Simulation summary

DFT (PBEsol) predicts that Mg3CrO6 (R3) has a frequency of the lowest Γ-point optical mode (negative values denote imaginary frequencies) of 169.0 1/cm. SevenNet-l3i5 (machine-learned potential) gives N4UW (P4/mmm, tetragonal) a frequency of the lowest Γ-point optical mode (negative values denote imaginary frequencies) of -212.6 1/cm. MACE-MPA-0 (machine-learned potential) predicts that Fe7Pd (Pmmm, orthorhombic) has a frequency of the lowest Γ-point optical mode (negative values denote imaginary frequencies) of 85.80 1/cm. DFT (PBEsol) predicts that TaPtCoZn (F-43m) (remark: not the ground state) has a frequency of the lowest Γ-point optical mode (negative values denote imaginary frequencies) of 139.7 1/cm. DFT (PBEsol) gives AuMg3Si2Y3 (P-62m, hexagonal) a frequency of the lowest Γ-point optical mode (negative values denote imaginary frequencies) of 99.04 1/cm. MACE-MPA-0 (machine-learned potential) gives Ba2O9SnZr3 (P4/mmm, tetragonal) a frequency of the lowest Γ-point optical mode (negative values denote imaginary frequencies) of -147.2 1/cm. PET-OMat-S (machine-learned potential) gives SnHg2STe2 (P-3m1) a frequency of the lowest Γ-point optical mode (negative values denote imaginary frequencies) of -65.76 1/cm. r2SCAN meta-GGA gives Hg3MgSeTe3 (P3m1, trigonal) a frequency of the lowest Γ-point optical mode (negative values denote imaginary frequencies) of 18.78 1/cm. SevenNet-0 (machine-learned potential) gives Ir6NiRu (P4/mmm, tetragonal) a frequency of the lowest Γ-point optical mode (negative values denote imaginary frequencies) of 37.35 1/cm. PET-OMAD-S (machine-learned potential) gives B4N3P (Amm2, orthorhombic) a frequency of the lowest Γ-point optical mode (negative values denote imaginary frequencies) of 285.3 1/cm. MACE-MPA-0 (machine-learned potential) gives In2Sn7 (P-31m, trigonal) a frequency of the lowest Γ-point optical mode (negative values denote imaginary frequencies) of 22.66 1/cm. MACE-MPA-0 (machine-learned potential) predicts that AgAuNiSn (P3m1) has a frequency of the lowest Γ-point optical mode (negative values denote imaginary frequencies) of 52.42 1/cm. MACE-MPA-0 (machine-learned potential) gives In3Al2N2Sb3 (R3m) a frequency of the lowest Γ-point optical mode (negative values denote imaginary frequencies) of 26.27 1/cm. PET-OMat-S (machine-learned potential) gives GaN4 (C2/m, monoclinic) a frequency of the lowest Γ-point optical mode (negative values denote imaginary frequencies) of 174.6 1/cm. PET-OMat-S (machine-learned potential) gives K2MnO8PbV2 (P-3m1, trigonal) a frequency of the lowest Γ-point optical mode (negative values denote imaginary frequencies) of -58.57 1/cm. PET-OMat-S (machine-learned potential) predicts that MoO3Zn (R3c, rhombohedral) has a frequency of the lowest Γ-point optical mode (negative values denote imaginary frequencies) of -197.4 1/cm.